r2SCAN+rVV10 with HSE06 band edges run on trigonal MgCl2(0001) with a rhombohedral NaScO2(10-14) overlayer, fit 2 finished: valence band offset ΔE_v (positive if lower in the substrate) = 3.10 eV, conduction band offset ΔE_c (positive if lower in the substrate) = 1.88 eV